DFT results

crystal	space group	system	method	remark	result
Zn₃O₄	#227	+2.4% biaxial strain in the (111) plane	DFT (PBEsol)	-	mean density of states in a window of roughly ±0.4 eV centred on EF 0.828 states/eV per atom; strain energy Es 8.991 meV per atom; half-trace of the in-plane stress tensor (compression negative) 5.681 GPa
Nb₂WIrO₈	#35	-	DFT (PBE)	doubtful	mean density of states in a window of roughly ±0.4 eV centred on EF 0.332 states/eV per atom